Within HSE06 on r2SCAN geometries, Si-doped GaAlAs2 (P-4m2, 1.4×10²¹ cm⁻³, 6.25% of As sites substituted) (ordered alloy supercell, periodic charge-neutral doping, pristine r2SCAN lattice constants, SOC not included) (remark: not checked against measurements) is found to have a root-mean-square matrix element for hole scattering by dopants, multiplied by the cell volume, at wavevector transfer 0.78 Å⁻¹ and 0.23 eV from the band edge of 100 eV Å³.
Within LAK on r2SCAN geometries, GaAlAs2 in the P-4m2 structure with 6.25% substitution of Ga by Be (6.8×10²⁰ cm⁻³) (ordered alloy supercell, periodic charge-neutral doping, pristine r2SCAN lattice constants, SOC not included) (remark: not checked against measurements) is found to have a root-mean-square matrix element for hole scattering by dopants, multiplied by the cell volume, at wavevector transfer 0.55 Å⁻¹ and 0.21 eV from the band edge of 15 eV Å³.
Within HSE06 on r2SCAN geometries, ZnSe (F-43m) with 6.25% of the Se atoms replaced by N (1.4×10²¹ cm⁻³) (periodic neutral impurities, r2SCAN lattice of the undoped host, spin-orbit coupling neglected) (remark: not checked against measurements) is found to have a root-mean-square matrix element for hole scattering by dopants, multiplied by the cell volume, at wavevector transfer 0.78 Å⁻¹ and 0.21 eV from the band edge of 14 eV Å³.
Within TASK on r2SCAN geometries, AlSb (space group F-43m) doped with 5.4×10²⁰ cm⁻³ Si occupying 3.12% of the Sb sublattice (ordered neutral dopants, r2SCAN+rVV10 lattice parameters of the pristine host, spin-orbit coupling neglected) (remark: not checked against measurements) is found to have a root-mean-square matrix element for hole scattering by dopants, multiplied by the cell volume, at wavevector transfer 0.51 Å⁻¹ and 0.21 eV from the band edge of 34 eV Å³.